{"formula": "PdGe23N32", "sg": "R-3m", "case": "(10-11) surface", "xc": "r2SCAN", "E_surf [J/m²]": 1.91}
{"formula": "Be4ZnSe5", "sg": "P2_1", "case": "(102) face", "xc": "r2SCAN+rVV10", "E_surf [J/m²]": 0.61}
{"formula": "NbCo6Te3", "sg": "P6_3/m", "xc": "r2SCAN", "maximum local magnetic moment [μ_B]": 1.84, "magnetization [T]": 0.20, "abs((N_↑ − N_↓)/(N_↑ + N_↓)) at EF [%]": 10, "min(E_non-FM) − EFM [meV per magnetic atom]": -17}
{"formula": "PbZn16Ge15Sb31I", "sg": "P1", "xc": "HSEsol", "ΔHf [eV/atom]": -0.03}